Relaxed structures from a DFT study of these cases:
- MoCl5 adsorbed on a full inhibitor layer of aniline (bound by aniline → C6H6N* + ½ H2; 3.7 per nm²) on bare Cu(110)
- the reaction MoCl5 → MoCl5* (between the inhibitors) at a full inhibitor layer of aniline (bound by aniline → C6H6N* + ½ H2; 3.7 per nm²) on bare Cu(110)
- the reaction [C6H6N]* + MoCl5 → Cl* + [C6H6N]MoCl4* at a full inhibitor layer of aniline (bound by aniline → C6H6N* + ½ H2; 3.7 per nm²) on bare Cu(110)
- MoCl5 adsorbed on a full inhibitor layer of aniline (bound by aniline → C6H6N* + ½ H2; 3.7 per nm²), less one molecule per cell, on bare Cu(110)
- the reaction MoCl5 → MoCl4* + Cl* at a full inhibitor layer of aniline (bound by aniline → C6H6N* + ½ H2; 3.7 per nm²), less one molecule per cell, on bare Cu(110)

They can include metastable forms and reference structures, such as a clean host or a free molecule. Learned potentials proposed many of the starting structures, and made any amorphous part.

A slab (C24Cl5Cu72H24MoN4, net moment 1.8 μB), relaxed in r2SCAN+rVV10 with the first 24 atoms held:
130
Lattice="10.07 0 0 0 10.6809 0 0 0 27.5" pbc="T T F"
Cu 1.259 1.78 6
Cu 3.776 1.78 6
Cu 6.294 1.78 6
Cu 8.811 1.78 6
Cu 1.259 5.34 6
Cu 3.776 5.34 6
Cu 6.294 5.34 6
Cu 8.811 5.34 6
Cu 1.259 8.901 6
Cu 3.776 8.901 6
Cu 6.294 8.901 6
Cu 8.811 8.901 6
Cu 0 0 7.259
Cu 2.518 0 7.259
Cu 5.035 0 7.259
Cu 7.552 0 7.259
Cu 0 3.56 7.259
Cu 2.518 3.56 7.259
Cu 5.035 3.56 7.259
Cu 7.552 3.56 7.259
Cu 0 7.121 7.259
Cu 2.518 7.121 7.259
Cu 5.035 7.121 7.259
Cu 7.552 7.121 7.259
Cu 1.258 1.784 8.482
Cu 3.771 1.787 8.48
Cu 6.298 1.791 8.478
Cu 8.813 1.783 8.486
Cu 1.255 5.345 8.485
Cu 3.776 5.343 8.483
Cu 6.296 5.339 8.489
Cu 8.813 5.346 8.494
Cu 1.258 8.898 8.501
Cu 3.771 8.893 8.491
Cu 6.298 8.89 8.487
Cu 8.812 8.897 8.484
Cu 5.033 0.006 9.708
Cu 2.516 0.007 9.783
Cu 2.512 3.572 9.762
Cu 5.037 3.564 9.771
Cu 7.558 3.574 9.779
Cu 10.067 3.573 9.777
Cu 0.005 7.118 9.795
Cu 2.519 7.12 9.789
Cu 5.031 7.119 9.77
Cu 7.552 7.103 9.789
Cu 7.551 10.675 9.764
Cu 10.069 10.673 9.772
Cu 1.246 1.76 10.957
Cu 3.769 1.819 10.985
Cu 6.306 1.766 10.964
Cu 8.804 1.807 10.991
Cu 3.787 5.298 11.002
Cu 1.256 5.368 11.005
Cu 6.286 5.355 11.006
Cu 1.28 8.922 11.046
Cu 3.761 8.943 10.993
Cu 6.287 8.894 11.001
Cu 8.814 8.867 10.957
Cu 8.813 5.315 11.053
Cu 5.042 0.016 12.085
Cu 0.006 0.046 12.243
Cu 7.546 0.022 12.228
Cu 2.499 3.612 12.225
Cu 5.007 7.116 12.223
Cu 2.521 0.088 12.291
Cu 5.043 3.507 12.261
Cu 7.547 3.526 12.276
Cu 10.067 3.503 12.258
Cu 0.048 7.112 12.26
Cu 2.55 7.092 12.262
Cu 7.513 7.103 12.252
N 8.822 10.185 13.645
N 3.781 7.493 13.739
H 3.442 1.786 13.758
N 1.295 3.31 13.753
N 6.266 3.594 13.793
H 5.849 0.954 13.874
H 3.823 8.493 13.912
C 8.823 8.831 14.029
H 6.223 4.548 14.135
H 3.252 4.94 14.158
C 7.609 8.128 14.195
C 10.032 8.123 14.215
H 0.888 8.686 14.248
H 6.681 8.688 14.191
C 2.6 1.321 14.272
H 1.058 4.059 14.4
H 8.763 0.12 14.454
C 1.44 2.105 14.464
C 10.026 6.747 14.512
C 7.606 6.755 14.5
C 8.812 6.058 14.626
C 6.241 1.363 14.813
H 0.893 6.265 14.775
H 6.661 6.294 14.766
C 6.469 2.74 14.892
H 8.805 5.003 14.873
C 3.999 6.79 14.938
H 3.76 10.327 14.947
C 2.804 0.155 15.022
C 3.682 5.431 15.026
C 0.499 1.674 15.406
H 9.674 2.266 15.574
H 6.32 10.139 15.801
C 6.495 0.525 15.89
C 1.857 10.417 15.944
H 4.795 8.479 16.017
C 0.713 0.51 16.136
C 6.923 3.25 16.12
C 4.554 7.421 16.06
H 3.644 3.672 16.247
H 7.069 4.319 16.245
C 3.906 4.724 16.198
H 2.01 9.525 16.537
H 10.049 0.2 16.873
C 6.968 1.041 17.09
C 7.169 2.414 17.198
C 4.79 6.707 17.225
C 4.466 5.357 17.303
Cl 0.046 4.487 17.386
Cl 1.451 7.364 17.546
Cl 8.365 8.184 17.542
H 7.16 0.385 17.93
H 7.518 2.853 18.124
H 5.232 7.204 18.079
H 4.657 4.806 18.214
Mo 9.535 6.437 18.44
Cl 7.508 5.445 19.112
Cl 0.176 6.694 20.533

A slab (C24Cl5Cu72H24MoN4, net moment 1.8 μB), relaxed in r2SCAN+rVV10 with the first 24 atoms held:
130
Lattice="10.07 0 0 0 10.6809 0 0 0 27.5" pbc="T T F"
Cu 1.259 1.78 6
Cu 3.776 1.78 6
Cu 6.294 1.78 6
Cu 8.811 1.78 6
Cu 1.259 5.34 6
Cu 3.776 5.34 6
Cu 6.294 5.34 6
Cu 8.811 5.34 6
Cu 1.259 8.901 6
Cu 3.776 8.901 6
Cu 6.294 8.901 6
Cu 8.811 8.901 6
Cu 0 0 7.259
Cu 2.518 0 7.259
Cu 5.035 0 7.259
Cu 7.552 0 7.259
Cu 0 3.56 7.259
Cu 2.518 3.56 7.259
Cu 5.035 3.56 7.259
Cu 7.552 3.56 7.259
Cu 0 7.121 7.259
Cu 2.518 7.121 7.259
Cu 5.035 7.121 7.259
Cu 7.552 7.121 7.259
Cu 1.26 1.785 8.477
Cu 3.772 1.786 8.476
Cu 6.297 1.792 8.473
Cu 8.814 1.783 8.482
Cu 1.256 5.343 8.479
Cu 3.776 5.344 8.478
Cu 6.296 5.338 8.485
Cu 8.814 5.346 8.489
Cu 1.258 8.899 8.497
Cu 3.772 8.893 8.487
Cu 6.299 8.889 8.483
Cu 8.813 8.897 8.477
Cu 5.035 0.005 9.703
Cu 2.518 0.008 9.778
Cu 2.515 3.57 9.756
Cu 5.039 3.564 9.765
Cu 7.559 3.573 9.772
Cu 10.067 3.571 9.77
Cu 0.007 7.117 9.785
Cu 2.52 7.12 9.781
Cu 5.031 7.12 9.762
Cu 7.554 7.103 9.783
Cu -0.001 10.674 9.766
Cu 7.552 10.674 9.751
Cu 1.25 1.76 10.948
Cu 8.817 8.868 10.942
Cu 3.774 1.816 10.976
Cu 6.307 1.765 10.955
Cu 8.805 1.802 10.983
Cu 3.79 5.301 10.99
Cu 8.815 5.316 11.042
Cu 1.256 5.364 10.991
Cu 6.29 5.356 10.997
Cu 1.282 8.924 11.034
Cu 3.762 8.941 10.984
Cu 6.287 8.89 10.99
Cu 5.046 0.012 12.081
Cu 0.009 0.047 12.238
Cu 7.547 0.009 12.207
Cu 5.046 3.509 12.248
Cu 10.069 3.498 12.247
Cu 2.504 3.613 12.212
Cu 0.05 7.114 12.243
Cu 2.551 7.086 12.25
Cu 5.009 7.117 12.216
Cu 7.517 7.108 12.246
Cu 2.525 0.087 12.282
Cu 7.553 3.525 12.262
N 8.82 10.191 13.636
N 1.298 3.314 13.738
N 3.778 7.486 13.729
H 3.457 1.806 13.755
N 6.272 3.597 13.775
H 5.786 0.973 13.885
H 3.809 8.486 13.906
C 8.828 8.838 14.023
H 6.227 4.552 14.117
H 3.25 4.933 14.162
C 7.621 8.128 14.204
C 10.042 8.137 14.196
H 0.893 8.707 14.222
H 6.689 8.682 14.211
C 2.617 1.335 14.264
H 8.713 0.127 14.438
H 1.064 4.062 14.386
C 1.449 2.109 14.45
C 7.629 6.754 14.495
C 10.049 6.759 14.484
C 8.84 6.061 14.595
H 0.92 6.282 14.739
C 6.222 1.372 14.806
H 8.841 5.004 14.829
H 6.69 6.284 14.767
C 6.487 2.744 14.873
C 4.021 6.781 14.923
H 3.781 10.342 14.936
C 2.821 0.163 15.006
C 3.707 5.423 15.017
C 0.505 1.667 15.382
H 9.674 2.251 15.546
H 6.279 10.152 15.803
C 6.488 0.532 15.88
C 1.868 10.413 15.917
C 4.598 7.413 16.033
H 4.83 8.473 15.987
C 0.719 0.499 16.106
C 6.984 3.248 16.087
H 3.697 3.663 16.24
H 7.153 4.313 16.205
C 3.96 4.715 16.184
H 2.02 9.515 16.503
H 10.051 0.177 16.833
C 7.01 1.04 17.063
C 7.243 2.409 17.16
C 4.865 6.698 17.191
Cl 0.143 4.515 17.326
C 4.546 5.346 17.275
Cl 8.481 8.169 17.542
Cl 1.577 7.38 17.642
H 7.209 0.383 17.9
H 5.324 7.195 18.036
H 7.626 2.844 18.075
H 4.756 4.797 18.183
Mo 9.639 6.422 18.457
Cl 7.602 5.422 19.098
Cl 0.258 6.623 20.567

A slab (C24Cl5Cu72H24MoN4, net moment 2.2 μB), relaxed in r2SCAN+rVV10 with the first 24 atoms held:
130
Lattice="10.07 0 0 0 10.6809 0 0 0 27.5" pbc="T T F"
Cu 1.259 1.78 6
Cu 3.776 1.78 6
Cu 6.294 1.78 6
Cu 8.811 1.78 6
Cu 1.259 5.34 6
Cu 3.776 5.34 6
Cu 6.294 5.34 6
Cu 8.811 5.34 6
Cu 1.259 8.901 6
Cu 3.776 8.901 6
Cu 6.294 8.901 6
Cu 8.811 8.901 6
Cu 0 0 7.259
Cu 2.518 0 7.259
Cu 5.035 0 7.259
Cu 7.552 0 7.259
Cu 0 3.56 7.259
Cu 2.518 3.56 7.259
Cu 5.035 3.56 7.259
Cu 7.552 3.56 7.259
Cu 0 7.121 7.259
Cu 2.518 7.121 7.259
Cu 5.035 7.121 7.259
Cu 7.552 7.121 7.259
Cu 1.261 1.792 8.461
Cu 3.778 1.787 8.479
Cu 6.295 1.786 8.484
Cu 8.807 1.789 8.479
Cu 1.254 5.349 8.489
Cu 3.782 5.345 8.486
Cu 6.298 5.338 8.489
Cu 8.806 5.342 8.497
Cu 1.256 8.886 8.485
Cu 3.781 8.889 8.486
Cu 6.297 8.897 8.499
Cu 8.809 8.898 8.491
Cu 2.525 0.004 9.736
Cu 0.007 10.677 9.734
Cu 5.038 0.013 9.768
Cu 7.545 0.006 9.792
Cu 2.517 3.579 9.76
Cu 5.038 3.568 9.772
Cu 7.55 3.564 9.808
Cu 10.069 3.586 9.767
Cu 2.52 7.113 9.779
Cu 5.045 7.11 9.792
Cu 7.553 7.108 9.789
Cu 10.057 7.103 9.797
Cu 1.264 1.777 10.907
Cu 3.79 1.823 10.991
Cu 6.293 1.787 10.995
Cu 8.823 1.8 10.957
Cu 3.748 5.308 10.998
Cu 6.31 5.324 11.009
Cu 1.255 5.37 11.033
Cu 1.278 8.892 10.986
Cu 3.786 8.941 10.978
Cu 6.289 8.921 11.023
Cu 8.802 8.896 10.963
Cu 8.8 5.285 11.085
Cu 2.506 0.043 12.151
Cu 0.086 0.05 12.17
Cu 5.058 0.056 12.201
Cu 0.007 3.475 12.237
Cu 2.484 3.541 12.238
Cu 4.993 7.049 12.243
Cu 0.023 7.114 12.247
Cu 7.495 7.109 12.223
Cu 7.601 0.13 12.327
Cu 5.016 3.585 12.256
Cu 2.552 7.173 12.259
Cu 7.541 3.427 12.367
H 2.862 1.127 13.625
N 9.012 10.109 13.558
N 1.279 3.263 13.768
H 6.02 5.244 13.848
N 3.808 7.508 13.774
N 5.533 4.362 13.921
H 4.07 8.486 13.886
C 8.911 8.764 13.925
H 6.78 8.899 13.999
C 7.618 8.22 14.058
C 10.012 7.936 14.237
C 2.019 0.995 14.323
Cl 7.696 2.175 14.34
H 1.039 4.083 14.317
H 2.788 5.131 14.284
H 0.931 8.375 14.312
H 9.045 0.009 14.399
Cl 5.181 10.509 14.427
H 4.266 2.253 14.494
C 7.417 6.918 14.517
C 1.255 2.145 14.602
C 9.789 6.606 14.655
C 8.505 6.086 14.798
H 6.399 6.658 14.765
H 0.577 6.024 14.955
C 3.488 6.999 15.04
H 2.65 9.735 14.981
C 5.285 3.995 15.183
H 8.354 5.074 15.159
C 2.876 5.748 15.172
C 2.014 10.583 15.194
C 4.608 2.761 15.385
C 0.522 2.156 15.8
H 9.988 3.022 16.048
C 3.711 7.752 16.205
H 4.248 8.692 16.156
C 5.614 4.754 16.344
H 6.186 5.665 16.272
C 1.26 10.602 16.349
Mo 6.256 1.175 16.351
C 2.391 5.319 16.396
H 1.916 4.347 16.476
Cl 7.875 10.161 16.453
C 4.096 2.42 16.642
C 0.533 1.072 16.659
H 3.43 1.573 16.739
H 1.261 9.75 17.018
C 3.226 7.315 17.429
C 2.536 6.111 17.531
H 10.017 1.122 17.567
C 5.188 4.355 17.585
Cl 7.583 2.43 17.816
C 4.43 3.187 17.754
Cl 5.11 10.57 17.953
H 3.396 7.931 18.304
H 5.455 4.948 18.45
H 2.147 5.776 18.485
H 4.11 2.875 18.739

A slab (C24Cl5Cu72H24MoN4, net moment 2 μB), relaxed in r2SCAN+rVV10 with the first 24 atoms held:
130
Lattice="10.07 0 0 0 10.6809 0 0 0 27.5" pbc="T T F"
Cu 1.259 1.78 6
Cu 3.776 1.78 6
Cu 6.294 1.78 6
Cu 8.811 1.78 6
Cu 1.259 5.34 6
Cu 3.776 5.34 6
Cu 6.294 5.34 6
Cu 8.811 5.34 6
Cu 1.259 8.901 6
Cu 3.776 8.901 6
Cu 6.294 8.901 6
Cu 8.811 8.901 6
Cu 0 0 7.259
Cu 2.518 0 7.259
Cu 5.035 0 7.259
Cu 7.552 0 7.259
Cu 0 3.56 7.259
Cu 2.518 3.56 7.259
Cu 5.035 3.56 7.259
Cu 7.552 3.56 7.259
Cu 0 7.121 7.259
Cu 2.518 7.121 7.259
Cu 5.035 7.121 7.259
Cu 7.552 7.121 7.259
Cu 1.256 1.788 8.477
Cu 3.772 1.792 8.472
Cu 6.296 1.792 8.479
Cu 8.815 1.784 8.484
Cu 1.255 5.347 8.484
Cu 3.775 5.341 8.49
Cu 6.299 5.339 8.491
Cu 8.812 5.349 8.492
Cu 1.258 8.89 8.494
Cu 3.774 8.887 8.479
Cu 6.298 8.888 8.488
Cu 8.81 8.892 8.486
Cu 5.036 0.008 9.71
Cu 2.511 0.006 9.754
Cu 0 3.585 9.776
Cu 2.506 3.577 9.766
Cu 5.037 3.572 9.781
Cu 7.56 3.578 9.779
Cu 0.007 7.104 9.799
Cu 2.516 7.102 9.798
Cu 5.034 7.11 9.768
Cu 7.55 7.109 9.8
Cu 0.004 10.668 9.77
Cu 7.549 10.673 9.766
Cu 3.771 8.934 10.942
Cu 1.242 1.774 10.96
Cu 3.783 1.803 10.961
Cu 6.306 1.773 10.974
Cu 8.798 1.789 10.967
Cu 3.784 5.311 11.024
Cu 6.277 5.365 11.021
Cu 1.276 8.894 11.016
Cu 6.288 8.903 10.999
Cu 8.82 8.87 10.964
Cu 1.262 5.343 11.055
Cu 8.801 5.339 11.054
Cu 5.044 0.029 12.097
Cu 0.017 0.027 12.248
Cu 7.537 0.022 12.244
Cu 2.533 0.063 12.185
Cu 2.505 3.531 12.194
Cu 10.052 3.525 12.219
Cu 5.002 7.143 12.231
Cu 5.032 3.497 12.29
Cu 7.529 3.532 12.256
Cu 0.038 7.107 12.272
Cu 2.55 7.091 12.297
Cu 7.504 7.129 12.277
H 3.757 8.783 13.614
N 8.8 10.166 13.645
N 3.799 7.769 13.682
N 6.294 3.772 13.775
H 5.949 1.145 13.988
H 6.29 4.757 14.012
C 8.8 8.818 14.043
Cl 9.706 2.566 14.224
C 7.579 8.145 14.243
C 10.003 8.087 14.221
H 0.87 8.631 14.236
H 6.662 8.726 14.243
Cl 2.973 3.178 14.324
Cl 2.248 0.006 14.397
H 8.896 0.124 14.433
C 9.97 6.72 14.558
C 7.557 6.79 14.615
C 8.745 6.066 14.74
H 3.66 5.364 14.769
H 0.823 6.193 14.782
C 6.251 1.622 14.923
C 6.424 3.01 14.939
H 6.6 6.366 14.903
H 8.739 5.023 15.031
C 4.1 7.439 15.011
C 4.014 6.12 15.456
H 4.53 9.467 15.6
Mo 1.451 1.903 15.883
C 4.519 8.428 15.915
H 6.311 10.473 16.016
C 6.453 0.866 16.062
C 6.77 3.609 16.16
H 6.886 4.684 16.219
N 0.151 0.673 16.657
H 9.28 1.07 16.73
C 4.354 5.783 16.758
C 0.158 10.02 17.048
Cl 0.808 3.821 17.056
H 4.25 4.753 17.08
H 2.301 9.8 17.072
H 8.083 9.907 17.147
C 4.884 8.085 17.209
C 1.353 9.304 17.222
Cl 3.253 1.549 17.298
C 6.811 1.47 17.265
C 6.96 2.851 17.303
C 9.006 9.361 17.28
C 4.814 6.76 17.638
C 1.313 7.973 17.604
H 2.242 7.431 17.728
C 8.98 8.033 17.667
C 0.099 7.328 17.829
H 8.026 7.546 17.835
H 5.199 8.865 17.894
H 0.085 6.285 18.115
H 6.938 0.881 18.166
H 7.23 3.344 18.229
H 5.081 6.499 18.655

A slab (C24Cu72H24N4), relaxed in r2SCAN+rVV10 with the first 24 atoms held:
124
Lattice="10.07 0 0 0 10.6809 0 0 0 25" pbc="T T F"
Cu 1.259 1.78 6
Cu 3.776 1.78 6
Cu 6.294 1.78 6
Cu 8.811 1.78 6
Cu 1.259 5.34 6
Cu 3.776 5.34 6
Cu 6.294 5.34 6
Cu 8.811 5.34 6
Cu 1.259 8.901 6
Cu 3.776 8.901 6
Cu 6.294 8.901 6
Cu 8.811 8.901 6
Cu 0 0 7.259
Cu 2.518 0 7.259
Cu 5.035 0 7.259
Cu 7.552 0 7.259
Cu 0 3.56 7.259
Cu 2.518 3.56 7.259
Cu 5.035 3.56 7.259
Cu 7.552 3.56 7.259
Cu 0 7.121 7.259
Cu 2.518 7.121 7.259
Cu 5.035 7.121 7.259
Cu 7.552 7.121 7.259
Cu 1.256 1.789 8.475
Cu 3.775 1.791 8.478
Cu 6.3 1.792 8.482
Cu 8.813 1.785 8.488
Cu 1.256 5.345 8.488
Cu 3.777 5.341 8.487
Cu 6.296 5.34 8.491
Cu 8.811 5.348 8.495
Cu 1.257 8.892 8.495
Cu 3.774 8.891 8.486
Cu 6.298 8.889 8.49
Cu 8.812 8.895 8.482
Cu 2.516 0.008 9.744
Cu 5.038 0.007 9.71
Cu 2.513 3.572 9.766
Cu 5.042 3.565 9.776
Cu 7.558 3.579 9.786
Cu 10.066 3.582 9.776
Cu 0.005 7.111 9.796
Cu 2.524 7.114 9.786
Cu 5.03 7.115 9.777
Cu 7.551 7.105 9.794
Cu 7.554 10.674 9.765
Cu 10.068 10.673 9.768
Cu 1.246 1.762 10.947
Cu 3.774 1.816 10.99
Cu 6.309 1.761 10.975
Cu 8.805 1.81 10.995
Cu 3.783 5.291 11.018
Cu 1.265 5.369 11.021
Cu 6.288 5.36 11.016
Cu 1.275 8.912 11.027
Cu 3.768 8.938 10.98
Cu 6.285 8.899 11.01
Cu 8.814 8.868 10.957
Cu 8.813 5.33 11.069
Cu 5.03 0.021 12.101
Cu 0.015 0.045 12.237
Cu 7.55 0.019 12.231
Cu 2.517 0.055 12.192
Cu 0 3.514 12.242
Cu 2.502 3.557 12.233
Cu 5.008 7.109 12.232
Cu 5.048 3.499 12.262
Cu 7.548 3.531 12.272
Cu 0.047 7.127 12.265
Cu 2.56 7.114 12.253
Cu 7.509 7.126 12.264
N 8.83 10.232 13.669
N 1.285 3.385 13.768
N 6.276 3.669 13.803
N 3.798 7.495 13.771
H 5.971 1.027 13.928
H 3.153 1.511 13.892
H 3.854 8.499 13.92
H 6.261 4.644 14.081
H 3.448 4.902 14.124
C 8.826 8.888 14.081
C 10.031 8.164 14.246
H 0.896 8.712 14.217
H 6.684 8.755 14.22
H 1.075 4.218 14.311
C 7.612 8.194 14.266
H 8.809 0.193 14.459
C 2.282 1.289 14.511
C 1.263 2.256 14.599
C 7.599 6.832 14.615
C 10.014 6.796 14.586
C 8.797 6.128 14.763
H 0.887 6.3 14.795
C 6.193 1.486 14.895
C 6.372 2.874 14.947
H 6.644 6.376 14.854
H 8.781 5.076 15.023
C 3.837 6.823 14.995
C 3.623 5.438 15.052
H 3.115 10.161 15.295
C 2.286 0.177 15.351
C 0.252 2.057 15.551
H 9.515 2.78 15.631
C 6.303 0.699 16.031
H 6.16 10.307 15.953
C 6.655 3.441 16.203
C 4.085 7.498 16.201
H 4.274 8.568 16.188
H 3.464 3.688 16.267
H 6.767 4.517 16.288
C 3.63 4.76 16.261
C 1.272 10.666 16.279
C 0.262 0.942 16.379
H 1.277 9.798 16.927
H 9.533 0.82 17.102
C 6.587 1.273 17.267
C 6.762 2.652 17.338
C 4.091 6.813 17.41
C 3.859 5.443 17.454
H 6.664 0.659 18.155
H 6.978 3.123 18.29
H 4.279 7.362 18.326
H 3.868 4.912 18.397

A slab (C24Cl5Cu72H24MoN4, net moment 1.8 μB), relaxed in r2SCAN+rVV10 with the first 24 atoms held:
130
Lattice="10.07 0 0 0 10.6809 0 0 0 27.5" pbc="T T F"
Cu 1.259 1.78 6
Cu 3.776 1.78 6
Cu 6.294 1.78 6
Cu 8.811 1.78 6
Cu 1.259 5.34 6
Cu 3.776 5.34 6
Cu 6.294 5.34 6
Cu 8.811 5.34 6
Cu 1.259 8.901 6
Cu 3.776 8.901 6
Cu 6.294 8.901 6
Cu 8.811 8.901 6
Cu 0 0 7.259
Cu 2.518 0 7.259
Cu 5.035 0 7.259
Cu 7.552 0 7.259
Cu 0 3.56 7.259
Cu 2.518 3.56 7.259
Cu 5.035 3.56 7.259
Cu 7.552 3.56 7.259
Cu 0 7.121 7.259
Cu 2.518 7.121 7.259
Cu 5.035 7.121 7.259
Cu 7.552 7.121 7.259
Cu 1.255 1.797 8.48
Cu 3.783 1.79 8.477
Cu 6.295 1.781 8.489
Cu 8.804 1.789 8.485
Cu 1.257 5.337 8.494
Cu 3.781 5.335 8.495
Cu 6.291 5.345 8.478
Cu 8.816 5.351 8.492
Cu 1.257 8.885 8.488
Cu 3.779 8.887 8.481
Cu 6.298 8.901 8.502
Cu 8.807 8.894 8.487
Cu 2.522 0.012 9.71
Cu 7.549 3.583 9.74
Cu 10.067 10.678 9.712
Cu 5.042 0.008 9.77
Cu 7.552 0.002 9.812
Cu 2.522 3.565 9.771
Cu 5.041 3.558 9.799
Cu 10.068 3.584 9.803
Cu 0.005 7.113 9.806
Cu 2.517 7.098 9.764
Cu 5.036 7.11 9.793
Cu 7.549 7.115 9.782
Cu 3.79 8.938 10.945
Cu 1.263 1.798 10.965
Cu 3.799 1.804 11
Cu 6.299 1.779 10.992
Cu 8.837 1.797 10.967
Cu 1.247 5.347 11.049
Cu 3.761 5.288 11.021
Cu 6.275 5.332 11.01
Cu 8.823 5.347 11.043
Cu 1.275 8.902 10.995
Cu 6.289 8.91 11.032
Cu 8.806 8.888 10.989
Cu 0.056 0.021 12.09
Cu 2.534 0.039 12.105
Cu 7.54 3.541 12.141
Cu 5.069 0.046 12.233
Cu 2.515 3.484 12.249
Cu 2.531 7.134 12.201
Cu 7.482 7.081 12.215
Cu 7.63 0.065 12.313
Cu 5.008 3.54 12.33
Cu 4.981 7.049 12.276
Cu 0.031 7.169 12.291
Cu 0.028 3.541 12.399
N 3.733 7.76 13.633
H 3.812 8.773 13.566
Cl 8.472 2.653 13.922
N 1.492 3.747 13.851
H 6.377 4.535 14.048
H 1.715 1.099 14.056
N 5.57 3.925 14.085
H 1.552 4.725 14.115
H 6.487 8.479 14.065
N 8.4 10.195 14.135
C 7.469 8.023 14.179
C 9.901 8.214 14.248
C 8.629 8.829 14.162
H 0.719 8.83 14.335
H 9.235 0.047 14.405
C 7.572 6.648 14.474
C 9.981 6.841 14.529
Cl 5.285 10.675 14.461
H 6.648 6.13 14.684
C 8.819 6.063 14.666
H 3.744 5.367 14.778
H 0.882 6.439 14.798
H 3.734 2.25 14.883
H 8.896 5.016 14.932
C 3.306 7.454 14.932
C 1.324 1.579 14.958
C 1.217 2.977 14.978
C 5.324 3.587 15.381
C 3.355 6.148 15.42
H 2.832 9.496 15.4
C 4.285 2.693 15.7
C 2.82 8.473 15.764
Mo 7.233 9.893 15.951
H 1.03 10.424 16.03
C 0.96 0.823 16.061
C 0.764 3.577 16.163
H 0.684 4.656 16.213
H 6.876 4.832 16.254
C 6.052 4.16 16.455
C 2.958 5.878 16.723
Cl 7.253 1.185 16.987
C 3.987 2.387 17.012
Cl 5.81 8.423 16.966
H 3.038 4.867 17.099
C 2.395 8.191 17.05
C 0.503 1.432 17.226
H 3.193 1.683 17.225
Cl 9.004 9.042 17.227
C 0.422 2.817 17.269
C 2.463 6.89 17.54
H 2.026 8.992 17.68
C 5.721 3.879 17.765
H 0.204 0.827 18.07
C 4.691 2.985 18.057
H 0.069 3.315 18.165
H 6.282 4.345 18.566
H 2.147 6.67 18.552
H 4.446 2.75 19.085

A slab (C18Cl5Cu72H18MoN3, net moment 2.2 μB), relaxed in r2SCAN+rVV10 with the first 24 atoms held:
117
Lattice="10.07 0 0 0 10.6809 0 0 0 25" pbc="T T F"
Cu 1.259 1.78 6
Cu 3.776 1.78 6
Cu 6.294 1.78 6
Cu 8.811 1.78 6
Cu 1.259 5.34 6
Cu 3.776 5.34 6
Cu 6.294 5.34 6
Cu 8.811 5.34 6
Cu 1.259 8.901 6
Cu 3.776 8.901 6
Cu 6.294 8.901 6
Cu 8.811 8.901 6
Cu 0 0 7.259
Cu 2.518 0 7.259
Cu 5.035 0 7.259
Cu 7.552 0 7.259
Cu 0 3.56 7.259
Cu 2.518 3.56 7.259
Cu 5.035 3.56 7.259
Cu 7.552 3.56 7.259
Cu 0 7.121 7.259
Cu 2.518 7.121 7.259
Cu 5.035 7.121 7.259
Cu 7.552 7.121 7.259
Cu 1.255 1.794 8.48
Cu 3.78 1.793 8.468
Cu 6.297 1.787 8.475
Cu 8.806 1.784 8.486
Cu 1.251 5.342 8.49
Cu 3.781 5.34 8.49
Cu 6.295 5.348 8.485
Cu 8.814 5.351 8.496
Cu 1.258 8.881 8.49
Cu 3.777 8.88 8.473
Cu 6.299 8.89 8.494
Cu 8.807 8.89 8.485
Cu 7.555 3.585 9.748
Cu 0.002 10.667 9.722
Cu 2.52 10.679 9.718
Cu 5.038 10.679 9.721
Cu 2.516 3.58 9.759
Cu 5.048 3.575 9.788
Cu 10.062 3.581 9.802
Cu 2.517 7.092 9.778
Cu 5.039 7.105 9.792
Cu 7.549 7.111 9.803
Cu 10.065 7.12 9.802
Cu 7.548 10.671 9.799
Cu 3.771 8.907 10.94
Cu 1.26 1.787 10.967
Cu 3.772 1.812 10.955
Cu 6.312 1.777 10.958
Cu 8.839 1.778 10.977
Cu 3.779 5.301 11.027
Cu 1.247 5.366 11.028
Cu 8.818 5.353 11.046
Cu 1.267 8.868 11.02
Cu 6.288 8.893 11.024
Cu 8.8 8.901 10.999
Cu 6.28 5.346 11.056
Cu 2.513 0.021 12.109
Cu 5.028 0.033 12.094
Cu 7.565 3.548 12.138
Cu 0.043 10.672 12.112
Cu 2.525 3.54 12.219
Cu 7.597 0.054 12.291
Cu 0.025 3.51 12.34
Cu 5.049 3.498 12.268
Cu 2.518 7.11 12.258
Cu 4.982 7.089 12.279
Cu 7.503 7.142 12.278
Cu 10.054 7.133 12.297
N 3.724 7.578 13.743
N 1.427 3.738 13.795
H 3.777 8.59 13.802
H 2.425 1.291 13.925
Cl 8.321 2.968 14.132
H 1.363 4.701 14.114
N 8.037 0.001 14.339
Cl 4.863 10.613 14.26
H 8.912 0.527 14.402
H 3.569 5.031 14.415
C 9.087 6.578 14.411
C 7.719 6.952 14.435
Cl 5.154 3.022 14.5
H 9.341 5.527 14.479
C 0.001 7.577 14.509
C 7.354 8.304 14.464
H 6.312 8.578 14.547
C 9.691 8.927 14.534
C 8.345 9.312 14.472
H 6.961 6.185 14.58
H 0.385 9.693 14.637
H 1.039 7.312 14.695
C 1.865 1.572 14.818
C 1.363 2.876 14.894
C 3.673 7.065 15.052
C 3.582 5.691 15.273
Mo 6.685 1.276 15.363
H 2.206 10.393 15.825
C 1.774 0.704 15.898
H 3.832 8.986 16.023
C 0.793 3.289 16.108
H 0.412 4.3 16.201
C 3.716 7.919 16.165
C 3.541 5.178 16.562
H 3.495 4.106 16.704
Cl 6.379 10.334 16.992
C 1.173 1.113 17.082
Cl 7.292 2.682 17.093
C 0.697 2.418 17.181
C 3.665 7.402 17.451
C 3.573 6.03 17.66
H 1.098 0.435 17.923
H 0.235 2.758 18.099
H 3.714 8.082 18.294
H 3.542 5.628 18.665
